Q: What does r²SCAN give for a neutral interstitial N atom (N_i) in MgCo [Fd-3m] (periodic cell with 24 atoms)?
A: The greatest distance moved by any host atom is 0.103 Å.

Task: estimate the r²SCAN result for a neutral Sn self-interstitial (Sn_i) in Sn2Ge5C [Pm] (periodic cell with 32 atoms) (remark: doubtful: the result may have an error that comes from the set-up or the analysis).
Answer: greatest distance moved by any host atom 3.941 Å

Q: What does r²SCAN give for a neutral interstitial H atom (H_i) in AgCo2GaF8 [Cmmm] (periodic cell with 24 atoms) (remark: not the ground state)?
A: The greatest distance moved by any host atom is 0.611 Å.

Task: estimate the r²SCAN result for a neutral interstitial O atom (O_i) in HgZn3Se3Te [P3m1] (periodic cell with 32 atoms).
Answer: greatest distance moved by any host atom 0.285 Å

Task: estimate the r²SCAN result for a neutral In interstitial in ZnIn2SnO6 [R3] (40-atom cell).
Answer: greatest distance moved by any host atom 1.919 Å

Q: What does r²SCAN give for a neutral O interstitial in TaNi14Zn [P4/mmm] (32-atom cell)?
A: The greatest distance moved by any host atom is 0.293 Å.

Q: What does r²SCAN give for a neutral Te self-interstitial (Te_i) in Hf3PTe3 [P21/m] (periodic cell with 28 atoms)?
A: The greatest distance moved by any host atom is 2.470 Å.

Task: estimate the HSE result for a neutral Ba interstitial in Ba5SnS6 [C2/m] (36-atom cell).
Answer: greatest distance moved by any host atom 4.296 Å

Q: What does r²SCAN give for a neutral interstitial H atom (H_i) in LuF3 [Pm-3m] (periodic cell with 32 atoms)?
A: The greatest distance moved by any host atom is 0.005 Å.

Q: What does HSE give for a neutral Pb self-interstitial (Pb_i) in Sc2PbZrO6 [R3] (periodic cell with 30 atoms)?
A: The greatest distance moved by any host atom is 1.854 Å.

Q: What does r²SCAN give for a neutral Zr self-interstitial (Zr_i) in Zr2Cu2Ga3 [P21/m] (periodic cell with 28 atoms)?
A: The greatest distance moved by any host atom is 1.703 Å.

Task: estimate the r²SCAN result for a neutral Hf self-interstitial (Hf_i) in HfTi3N [Pmn21] (periodic cell with 30 atoms).
Answer: greatest distance moved by any host atom 2.994 Å

Q: What does HSE give for a neutral interstitial O atom (O_i) in K2SrThSe4 [P2/m] (periodic cell with 32 atoms)?
A: The greatest distance moved by any host atom is 0.484 Å.

Task: estimate the r²SCAN result for a neutral Zr self-interstitial (Zr_i) in Na2MnZrSe4 [P2/m] (periodic cell with 32 atoms) (remark: not the ground state).
Answer: greatest distance moved by any host atom 2.405 Å

Task: estimate the HSE result for a neutral S interstitial in CdZnS2 [F-43m] (32-atom cell).
Answer: greatest distance moved by any host atom 1.123 Å

Task: estimate the GGA-PBEsol result for a neutral interstitial O atom (O_i) in In5As2Sb3 [C2/m] (periodic cell with 30 atoms).
Answer: greatest distance moved by any host atom 0.885 Å

Q: What does r²SCAN give for a neutral interstitial C atom (C_i) in NiAu3 [P4/mmm] (periodic cell with 32 atoms)?
A: The greatest distance moved by any host atom is 0.481 Å.

Task: estimate the r²SCAN result for a neutral interstitial B atom (B_i) in YNiGe [Pnma] (periodic cell with 24 atoms).
Answer: greatest distance moved by any host atom 0.289 Å

Q: What does r²SCAN give for a neutral O vacancy (site 4 of 4) in CaMg2Ti2O7 [Imm2] (24-atom cell)?
A: The greatest distance moved by any host atom is 0.887 Å.

Q: What does r²SCAN give for a neutral missing B atom (v_B) in Ru2NiB2 [P4/mbm] (periodic cell with 40 atoms)?
A: The greatest distance moved by any host atom is 0.145 Å.

Task: estimate the r²SCAN result for a neutral B interstitial in Hf5Ta2C7 [P-1] (28-atom cell).
Answer: greatest distance moved by any host atom 0.429 Å

Q: What does r²SCAN give for a neutral interstitial He atom (He_i) in Sc3Ir2Cu [Cmmm] (periodic cell with 24 atoms)?
A: The greatest distance moved by any host atom is 0.476 Å.

Q: What does r²SCAN give for a neutral Pd-on-Mg antisite (Pd_Mg) (14-fold site) in Mg3Pd4Al [I4/mmm] (periodic cell with 32 atoms)?
A: The greatest distance moved by any host atom is 0.060 Å.

Q: What does r²SCAN give for a neutral Xe interstitial in SrPdGe3 [I4mm] (25-atom cell)?
A: The greatest distance moved by any host atom is 0.739 Å.

Q: What does r²SCAN give for a neutral C self-interstitial (C_i) in HfTa5C6 [C2/m] (periodic cell with 36 atoms)?
A: The greatest distance moved by any host atom is 0.362 Å.

Q: What does r²SCAN give for a neutral C interstitial in MgZr3Pd12 [P4/mmm] (32-atom cell)?
A: The greatest distance moved by any host atom is 0.185 Å.

Q: What does HSE give for a neutral Cs interstitial in Cs3PS3 [R3m] (56-atom cell)?
A: The greatest distance moved by any host atom is 0.706 Å.

Task: estimate the r²SCAN result for a neutral interstitial H atom (H_i) in Hf2S3 [R-3] (periodic cell with 30 atoms).
Answer: greatest distance moved by any host atom 0.260 Å

Task: estimate the HSE result for a neutral O vacancy (site 4 of 4) in YScGe2O7 [C2] (33-atom cell).
Answer: greatest distance moved by any host atom 0.270 Å

Task: estimate the r²SCAN result for a neutral Y interstitial in Y4ScP5 [I4/m] (30-atom cell).
Answer: greatest distance moved by any host atom 2.345 Å

Q: What does GGA-PBEsol give for a neutral B self-interstitial (B_i) in CrBO4 [I-4] (periodic cell with 30 atoms)?
A: The greatest distance moved by any host atom is 2.293 Å.

Q: What does r²SCAN give for a neutral Mg self-interstitial (Mg_i) in MgSe2 [Pnnm] (periodic cell with 24 atoms)?
A: The greatest distance moved by any host atom is 0.478 Å.